Computed values

Within ωB97M-V/C-PCM//B3LYP-D4, the aqueous oxidation of the Ga-As bond of Ga(OH)2(H2O)-AsH2 (a cluster model of GaAs) by H2O2 (3 further explicit waters, etchant at 1 mol/L, an alternative to the lowest path found, one-step oxidation) (remark: this method missed its lab check; probably too high, as this functional overestimates saddles with a long O-O bond; the metal has fewer neighbors than in many solids, so may react far more easily than its film; the metal may hold too few waters; ωB97M-V's barriers on metals are below measured ones) is found to have an activation free energy at 25 °C (largest rise from the reactants or any earlier minimum) of 121.9 kJ mol⁻¹. Within PBE0-D3(BJ)/SMD//B3LYP-D4, the aqueous Ti(OH)F₂-OTi(OH)₃ + OH⁻ reaction (Ti–O cleavage, TiO₂ cluster model) (hydrolysis reaction, 3 additional explicit waters, etchant concentration 1 mol/L) (remark: this method missed its lab check; the metal has fewer neighbors than in many solids, so may react far more easily than its film; the metal may hold too few waters; ωB97M-V's barriers on metals are below measured ones; forms with a further bridge, which can be much lower, were left out) is found to have an activation free energy at 25 °C (largest rise from the reactants or any earlier minimum) of 45.2 kJ mol⁻¹ and a decadic logarithm of the Eyring–Polanyi rate per bond in s⁻¹ at 25 °C with etchant at 1 mol dm⁻³ of 4.9. Sc-O bond scission in Sc(OH)₂(H₂O)-OSi(OH)₃ (Sc silicate cluster model) by aqueous HF in the presence of H₃O⁺ (reactants plus 3 explicit H2O, preformed etchant complex conc. 1 M, incoming group attaches to the metal first) was studied in ωB97M-V/C-PCM//B3LYP-D4 (remark: this method missed its lab check; the metal has fewer neighbors than in many solids, so may react far more easily than its film; the metal may hold too few waters; ωB97M-V's barriers on metals are below measured ones; forms with a further bridge, which can be much lower, were left out), where its activation free energy at 25 °C (largest rise from the reactants or any earlier minimum) equals 51.2 kJ mol⁻¹ and its log10 of the Eyring rate constant per bond (s⁻¹) at 25 °C and 1 M preassociated etchant equals 3.8. Within ωB97M-V/SMD//B3LYP-D4, the breaking of the silicon–silicon bond in SiH₃-SiH₃ (a molecular model of silicon) by the NH₂O⁻ ion in water (3 additional explicit water molecules, 1 M etchant, associative mechanism) (remark: this method missed its lab check) is found to have an activation free energy at 25 °C (largest rise from the reactants or any earlier minimum) of 38.7 kJ mol⁻¹, a decadic logarithm of the Eyring–Polanyi rate per bond in s⁻¹ at 25 °C with etchant at 1 mol dm⁻³ of 6.0 and a log10 k_Eyring (second order, per bond, k in L mol⁻¹ s⁻¹, dilute limit, 25 °C) of 6.0.